[r2SCAN] Ag7AuF4 (space group P3m1): volume = 15 Å³/atom